{"compound": "gas-phase dissociative ionization e⁻ + GeCl2(OMe) → GeCl(OMe) + Cl⁺ + 2 e⁻", "method": "CCSD(T)//ωB97X-D3(BJ)", "remark": "not checked against measurements", "thermodynamic energy threshold E_thr at 0 K [eV]": 14.68}
{"compound": "O atom elimination from BiOF upon gas-phase electron capture to leave the BiF⁻ anion", "method": "ωB97M-V//ωB97X-D3(BJ)", "remark": "not checked against measurements", "thermodynamic energy threshold E_thr at 0 K [eV]": 2.00}
{"compound": "gas-phase dissociative electron attachment e⁻ + ZnMe(hmds) → ZnMe⁻ + hmds", "system": "hmds: bis(trimethylsilyl)amido", "method": "r²SCAN-D4//ωB97X-D3(BJ)", "remark": "not checked against measurements", "thermodynamic energy threshold E_thr at 0 K [eV]": 3.14}
{"compound": "reaction TeCl(SH)(g) + e⁻ → TeCl⁻(g) + SH(g)", "method": "ωB97M-V//ωB97X-D3(BJ)", "remark": "not checked against measurements", "thermodynamic energy threshold E_thr at 0 K [eV]": -0.12}